{"formula": "Li₂ZnGeS₄", "sg": "I4̄2m", "case": "cell parameters taken from Li₂ZnGeSe₄", "xc": "DFT (PBEsol)", "lowest optical phonon at the zone centre (negative if imaginary) [cm⁻¹]": 104.9, "mean electronic relative permittivity": 5.011, "long-wavelength refractive index (mean over directions)": 2.239, "birefringence (extraordinary less ordinary index)": -0.200}
{"formula": "In₄Sb₃Bi", "sg": "P4̄3m", "case": "(001) biaxial strain, ε = +1.5%", "xc": "r2SCAN meta-GGA", "lowest optical phonon at the zone centre (negative if imaginary) [cm⁻¹]": 34.14}
{"formula": "pyrite-type PtN₂", "case": "(001) biaxial strain, ε = +0.8%", "xc": "DFT (PBEsol)", "lowest optical phonon at the zone centre (negative if imaginary) [cm⁻¹]": 176.0, "mean electronic relative permittivity": 19.18, "long-wavelength refractive index (mean over directions)": 4.379}
{"formula": "fluorite-type PtAl₂", "sg": "Fm3̄m", "case": "-1.2% strain applied along the [001] axis", "xc": "PET-OMAD-S (machine-learned potential)", "lowest optical phonon at the zone centre (negative if imaginary) [cm⁻¹]": 239.4}